Simulation summary

## cubic NiAl (nickel monoaluminide) (space group Pm-3m, No. 221), in tension along [221], other stresses relaxed
DFT (r2SCAN) results
remark: past the first instability in r2SCAN
bond distance r_Ni–Al (bond with the largest elongation, ε_tensile = 25%): 3.049 Å